Simulation summary

crystal; space group; system; theory; computed band gap [eV]
Ta2NbMoC4; C2/m; +0.75% biaxial strain in the (100) plane; DFT (PBEsol); 0.0
Sr2HfSnO6; P4/mmm; started as P4/mmm; HSE06@PBE; 4.5